r2SCAN meta-GGA predicts that a neutral Zr-on-Co antisite defect (site 4 of 4) in Co8NbZr3 [Cm] (periodic cell with 36 atoms) has an electronic DOS in a window of about ±0.4 eV centered on the Fermi energy of 1.166 states/eV per atom. DD-r2SCANH predicts that Ti substituting for In (site 2 of 2) in monoclinic InVO4 [C2/m] (1 in 4) has a computed max. energy gap near E_F of 3.391 eV, a computed energy of the lowest unoccupied state relative to the highest occupied state of 3.391 eV, a cell spin magnetic moment of 1 μ_B and a largest local spin magnetic moment μ_spin of 0.772 μ_B. Experimentally, Al2O3 (phase not stated) has a density of 3.99 g/cm³ (theoretical density). HSE06 hybrid DFT gives Al2O3 [P21/c] a lattice parameter along the a axis of 3.159 angstrom, a b lattice parameter of 12.02 angstrom, a c of 5.200 angstrom, a theoretical density of 3.559 g/cm³, an average distance from each atom to its closest neighbor of 1.807 angstrom and a conventional unit cell angle β of 105.6 deg. PET-OMAD-S (machine-learned potential) gives SrZn2 [P6/mmm] a formation energy of -0.21 eV atom⁻¹. r2SCAN+rVV10 gives Mn substituting for Ti (14-fold site) in Ti6CoGa2 [P-62m] (5.56% Mn) an electronic DOS in a window of about ±0.4 eV centered on the Fermi energy of 0.989 states/eV per atom, a spin polarization around the Fermi energy of 4.64 %, a cell spin magnetic moment of 0.162 μ_B and a largest local spin magnetic moment μ_spin of 3.597 μ_B. DFT (PBEsol) predicts that Al4Au8Y [C2/m] has an electronic DOS in a window of about ±0.4 eV centered on the Fermi energy of 0.341 states/eV per atom. MS-B86bl predicts that Cu2Mg3PtY3 [P-62m] has a computed band-gap energy of 0.00 eV. PBEsol+DMFT predicts that a sheet of CoPtSe4 [C2/m] (2 layers) has a largest long-lived d-shell local moment in the paramagnetic state of 0.145 μ_B, a maximum short-time (τ = 0) d-shell moment of 1.341 μ_B and a mass enhancement m*/m of 1.114. SevenNet-0 (machine-learned potential) predicts that Ni5Pd [P-62m] has a bulk modulus B_0 of 208 GPa. HSE06 hybrid DFT gives a substitutional Mg impurity at the W site in AlO4W [C2/m] (25% Mg substitution) a computed max. energy gap near E_F of 0.493 eV, a computed energy of the lowest unoccupied state relative to the highest occupied state of 0.493 eV, a cell spin magnetic moment of 0.000 μ_B and a largest local spin magnetic moment μ_spin of 0.001 μ_B. r2SCAN meta-GGA predicts that a slab cut parallel to the (111) plane of MoO2 (roughly 8 Å in thickness, outermost O sites occupied by S) (remark: doubtful: the cell isn't fully relaxed) has a net spin moment of 0.67 Bohr magnetons per atom. DFT (PBEsol) gives the Ge2Pt2Zn(0001) surface [P-3m1] (slab thickness = 10.3 Å) a surface energy per unit area of 0.62 J/m2. BLYP gives BiCuSn [F-43m] a V/N of 27.1 Å3/atom. HSE06 hybrid DFT gives the B2PSb(11-20) surface [R3m] (slab thickness = 3.5 Å) a CBM depth below vacuum of 3.93 eV. r2SCAN meta-GGA gives a neutral Fe vacancy defect in Al3Fe2 [I4/mmm] (periodic cell with 25 atoms) a mean outward relaxation of the nearest neighbours around the defect of -0.068 angstrom and a maximum change in position of a host atom of 0.141 angstrom. r2SCAN+rVV10 predicts that a substitutional P impurity at the Te site (next to 1 Cd and 3 Zn) in ordered Mg0.25Cd0.5Zn0.25Te [R3m] (sublattice concentration 1/16) has an energy of substitution of 1.70 eV. DFT-LDA gives the (010) surface of NiCu5 [Amm2] (7.5 Å film) an electronic DOS in a window of about ±0.2 eV centered on the Fermi energy of 0.442 states/eV per atom. DFT (PBEsol) predicts that Zn2Cd4S5Se [P1] has a directionally averaged hole effective mass (harmonic mean) of 0.294 m_e, a G_H of 21.41 GPa, a Hill-averaged Young's modulus of 57.82 GPa, a highest phonon frequency at q = 0 for the cell used in the calculation of 304.8 cm-1, an energy relative to the composition-weighted average of Zn6S5Se and Cd6S5Se in their C222 forms of 6.588 meV atom⁻¹ and a Hill-averaged Poisson ratio of 0.350. r2SCAN meta-GGA gives Mg2ZrTiO6 [R3] a formation energy of -3.35 eV atom⁻¹. HSE06 hybrid DFT gives MgZnS2 [P3m1] a computed max. energy gap near E_F of 3.683 eV and a computed energy of the lowest unoccupied state relative to the highest occupied state of 3.683 eV. DFT (PBEsol) predicts that the AgBaZn2(11-20) surface [R-3m] (slab thickness = 6.7 Å) has a surface energy per unit area of 0.76 J/m2. SevenNet-l3i5 (machine-learned potential) gives BaIr4Si4 [I4/m] a min. optical phonon freq. at Γ (imag. as negative) of 68.54 cm-1. r2SCAN meta-GGA predicts that the BaCrS3(10-10) surface [P6_3/mmc] (slab thickness = 22.8 Å) has a workfunction of 4.31 eV. PET-OMAD-S (machine-learned potential) gives the CaGePt2Si(100) surface [P4/nmm] (slab thickness = 6.4 Å) a surface energy per unit area of 0.98 J/m2. DFT (PBEsol) gives the (100) surface of RuCo2Cu [I-4m2] (3.5 Å film) a surface energy per unit area of 2.49 J/m2. MS1 predicts that a neutral Zr vacancy defect in Hf6NZr2 [Fm-3m] (pure-element reservoirs, 36-atom supercell) (remark: doubtful) has a defect formation energy of 2.67 eV. r2SCAN+D3(BJ) gives a two-dimensional crystal of PSi [R-3m] (3-layer stack) a cleaving energy of 0.34 J/m2. HSE06 hybrid DFT gives a substitutional Ta impurity at the Ti site in D022 Al3Ti (sublattice concentration 1/9) an electronic DOS in a window of about ±0.4 eV centered on the Fermi energy of 0.312 states/eV per atom. r2SCAN+SOC predicts that a neutral Si-on-Ta antisite in HfTa2WSi2 [Fmm2] (36-atom cell) has an electronic DOS in a window of about ±0.4 eV centered on the Fermi energy of 0.516 states/eV per atom. rVV10 gives LiH4AsCO3 [P2_1/c] a formation energy of -0.98 eV atom⁻¹. PET-OMAD-S (machine-learned potential) gives a neutral La vacancy (site 2 of 2) in LaZnSi [P63/mmc] (36-atom cell, from the pure elements) a defect formation energy of 3.32 eV. OFR2 gives a neutral Pd vacancy defect (5-fold site) in Ba2Bi4CaPd3 [P-4m2] (periodic cell with 30 atoms) an electronic DOS in a window of about ±0.4 eV centered on the Fermi energy of 0.511 states/eV per atom.